Ga3AlAs4 [Amm2, No. 38] (under uniaxial strain of -4.5% in the [001] direction, other dimensions fixed) was studied in DFT (PBE), where its effective mass of electrons equals 0.05 m_0.
Within DFT (PBE), LiMnO2 [P2/c] (remark: doubtful: the differences between the cells may be largely numerical noise or rounding) is found to have an effective mass of electrons of 1.65 m_0.